Calculated properties

Compound; Symmetry; System; experiment; Theory; Remark; Surface energy per unit area [J/m2]
Pt2GeSi(100) surface; Pmma; 9.8 Å thick; -; vdW-DF; doubtful: it includes the strain energy of another functional's geometry; 0.43
Au; Fm-3m; (001) surface, 10.2 Å film; Au (Fm-3m): mean surface energy = 1.4 J/m² (solid-vapor); rSCAN; doubtful: it includes the strain energy of another functional's geometry; 0.98
aluminum(001) surface; -; 6.0 Å thick; Al (Fm-3m): mean surface energy = 0.98 J/m² (crystal-vapor); MEAM (force field); -; 0.85
AlNbN2(11-20) surface; R-3m; 5.7 Å thick; -; DFT-LDA; -; 3.23